Computed values

Q: What does MACE-MPA-0 (machine-learned potential) give for TiNbSi (I4mm, tetragonal)?
A: The formation energy is -0.5 eV/atom.

Q: What does hybrid DFT (HSE06) give for LaMnSi (P4/nmm, tetragonal) (remark: doubtful)?
A: The formation energy is -0.6 eV/atom.

Task: estimate the DFT (r2SCAN) result for Cs<sub>2</sub>PbClI<sub>5</sub> (I4mm, tetragonal).
Answer: formation energy -1.2 eV/atom

Task: estimate the rVV10 result for Sn2WMoS8 (P3m1).
Answer: formation energy -0.5 eV/atom

Q: What does DFT (r2SCAN) give for In<sub>2</sub>SnSTe<sub>2</sub> (P3m1, trigonal) (lattice fixed to that of In<sub>2</sub>GeSTe<sub>2</sub>)?
A: The computed bandgap is 0.0 eV.

Task: estimate the DFT-PBEsol result for ZrNbSb (I4/mmm, tetragonal) ((100) in-plane biaxial strain of -1%).
Answer: volume 20 Å³/atom

Q: What does OFR2 give for HfTaGaC (P-3m1, trigonal) ((11-20) in-plane biaxial strain of -1%)?
A: The electronic DOS in a window of about ±0.2 eV centered on the Fermi energy is 0.291 states/eV per atom.

Task: estimate the DFT-PBEsol result for LuSbS<sub>4</sub> (C2/c, monoclinic) (remark: doubtful: it relaxed to a cell whose proportions differ from the given one's by over 8%; without LO-TO splitting).
Answer: highest phonon wavenumber at q = 0 (without LO–TO splitting) 339 cm-1

Task: estimate the HISS result for Y<sub>3</sub>Si<sub>2</sub> (P4/mbm, tetragonal).
Answer: computed bandgap 0.0 eV

Task: estimate the DFT-PBEsol result for FrAgCu<sub>2</sub>Se<sub>2</sub> (C2/m, monoclinic) ((010) in-plane biaxial strain of +2%).
Answer: energy difference ΔE with respect to the unstrained lattice 2.342 meV per atom and average in-plane stress (σ<sub>xx</sub> + σ<sub>yy</sub>)/2 (tensile > 0) 0.583 GPa

Q: What does SevenNet-l3i5 (machine-learned potential) give for Mg<sub>2</sub>AlBiO<sub>6</sub> (R3, rhombohedral)?
A: The frequency of the lowest Γ-point optical mode (negative values denote imaginary frequencies) is 185.8 cm-1.

Task: estimate the r2SCAN+rVV10 result for HfCoPt2 (P4/mmm).
Answer: electronic DOS in a window of about ±0.4 eV centered on the Fermi energy 0.379 states/eV per atom, spin polarization near E<sub>F</sub> -55.94 % and maximum site-projected spin moment 1.311 μ_B

Q: What does PET-OMAD-S+D3(BJ) (machine-learned potential) give for InGaAlN<sub>3</sub> (Cm, monoclinic)?
A: The elastic Debye temperature θ<sub>D</sub> is 541.1 K.

Task: estimate the MACE-MPA-0 (machine-learned potential) result for Ag<sub>2</sub>SrCdCl<sub>6</sub> (R3, rhombohedral).
Answer: c<sub>44</sub> 5.34 GPa, Hill-averaged Poisson ratio 0.414, longitudinal acoustic velocity (polycrystalline average) 3.345 km/s, transverse wave speed c<sub>T</sub> in a polycrystalline solid 1.283 km/s and elastic Debye temperature θ<sub>D</sub> 144.2 K

Task: estimate the ωB97X result for CaMgTe<sub>2</sub> (R-3m, rhombohedral).
Answer: computed bandgap 6.5 eV

Q: What does DFT (LDA) give for CaAgMgSi<sub>2</sub> (I-4m2, tetragonal)?
A: The frequency of the lowest Γ-point optical mode (negative values denote imaginary frequencies) is 122.5 cm-1.

Q: What does DFT (LDA) give for Rb<sub>3</sub>KH<sub>4</sub> (Cmmm, orthorhombic) (remark: doubtful)?
A: The electron effective mass m* is 0.57 m0.

Q: What does DFT-PBEsol give for Sc<sub>2</sub>HfCu (P4/mmm, tetragonal) (uniaxial strain ε = +0.5% along [001])?
A: The electronic DOS in a window of about ±0.2 eV centered on the Fermi energy is 1.011 states/eV per atom, the Fermi-surface average of v<sub>F</sub> is 2.820 10⁵ m/s, the energy difference ΔE with respect to the unstrained lattice is 0.086 meV per atom and the uniaxial stress σ (positive in tension) is 0.428 GPa.

Task: estimate the SevenNet-0 (machine-learned potential) result for HfPdZn<sub>2</sub> (P4/mmm, tetragonal) (remark: without LO-TO splitting).
Answer: highest phonon wavenumber at q = 0 (without LO–TO splitting) 161 cm-1

Task: estimate the DFT (r2SCAN) result for LaInF<sub>6</sub> (Fm-3m, cubic) ((001) in-plane biaxial strain of +1%).
Answer: static dielectric constant 6

Task: estimate the DFT-PBEsol result for SrIrAs (P6<sub>3</sub>/mmc, hexagonal).
Answer: ρ<sub>0λ</sub> along c 54.09 10⁻¹⁶ Ω m²

Q: What does hybrid DFT (HSE06) give for ZnTeO4 (P2/c) (at 8 GPa)?
A: The computed bandgap is 3.1 eV.

Task: estimate the hybrid DFT (HSE06) result for MgInZn<sub>2</sub> (Cmmm, orthorhombic).
Answer: electronic DOS in a window of about ±0.2 eV centered on the Fermi energy 0.289 states/eV per atom and Fermi-surface average of v<sub>F</sub> 13.30 10⁵ m/s

Task: estimate the hybrid DFT (HSE06) result for BaLaI<sub>5</sub> (C2/c, monoclinic) (remark: without LO-TO splitting).
Answer: highest phonon wavenumber at q = 0 (without LO–TO splitting) 137 cm-1